DFT results

r2SCAN+rVV10//rev-vdW-DF2 gives CH3CHOH adsorbed on Ir(111) precovered with 1.9 hfac per nm² (1.61 nm² cell, hfac: hexafluoroacetylacetonate) (remark: the same calculation in rev-vdW-DF2 missed its lab check on clean surfaces) a formation energy (against CH4(g), H2O(g) and H2(g)) of 0.96 eV. HSE06 hybrid DFT predicts that a Si-centred dangling bond with O₂Si back-bonds near the interface of SiO<sub>2</sub> grown on Si(110) (1.4 Å into the amorphous SiO2 from interface 1, total charge 0, reaction: among the atoms of Si• + H2S, a step that breaks S-H and forms Si-H) (remark: one path at one site in one model; the products have a lower arrangement; not checked against measurements) has an energy of the final state relative to the neutral dangling bond alone and H2S in the gas of 0.67 eV. r2SCAN meta-GGA predicts that an O atom (bonded to 1 In, 1 Ga and 1 Zn; 2.13 Å from the defect) at an O vacancy holding two H (charge +2; as one H on metal and a hydroxyl; the missing O was bonded to 2 In and 1 Ga; nearest metals Ga at 1.8 Å, In at 2.1 Å, In at 2.5 Å, Ga at 2.9 Å and Zn at 3.1 Å) in amorphous oxide with a metal composition of In:Ga:Zn = 2:3:1 (remark: not checked against measurements; a learned potential made the glass; without the cell's charged background, about 0.2 eV higher per unit of positive charge; with the core hole its sign may differ) has an initial-state O 1s binding-energy shift (relative to its element's mean in the defect-free film) of 0.09 eV and an initial-state O 1s binding-energy shift (relative to the same atom without the defect) of 0.15 eV. ωB97X-D3(BJ) gives the gas-phase protolysis SiHCl2NH2 + NH3 → SiHCl(NH2)2 + HCl a reaction entropy at 298 K and 1 bar of -9.0 J/(mol K) and a zero-point contribution to the reaction enthalpy of -6.8 kJ/mol.